3R-CuGaO₂ by r²SCAN+rVV10 => lattice thermal conductivity in its best direction at 300 K by the Boltzmann equation in r2SCAN 47.10 W/(m K)
LiAsO₃ in C2/c, monoclinic by r²SCAN => lattice thermal conductivity in its best direction at 300 K by the Boltzmann equation in r2SCAN 2.99 W/(m K)
Y₃ScO₆ in R-3, rhombohedral by r²SCAN+rVV10 => lattice thermal conductivity in its best direction at 300 K by the Boltzmann equation in r2SCAN 13.96 W/(m K)
BaZrTeO6 in P-31c by r²SCAN => lattice thermal conductivity in its best direction at 300 K by the Boltzmann equation in r2SCAN 4.51 W/(m K)
BaBi₂O₄ in C2/m, monoclinic by r²SCAN+rVV10 => lattice thermal conductivity in its best direction at 300 K by the Boltzmann equation in r2SCAN 5.04 W/(m K)
CuBe₂GaTe₄ in I-42m, tetragonal by r²SCAN+rVV10 => lattice thermal conductivity in its best direction at 300 K by the Boltzmann equation in r2SCAN 22.59 W/(m K), rise in the lattice thermal conductivity in r2SCAN with dispersion forces at 300 K with one isotope of each element 6.4 %
HfTeSe₄ in P2/m, monoclinic by r²SCAN+rVV10 => lattice thermal conductivity in its best direction at 300 K by the Boltzmann equation in r2SCAN 5.97 W/(m K)
hexagonal InGaO₃ in P6₃/mmc, hexagonal by r²SCAN => lattice thermal conductivity in its best direction at 300 K by the Boltzmann equation in r2SCAN 23.97 W/(m K), rise in the lattice thermal conductivity in r2SCAN at 300 K with one isotope of each element 0.44 %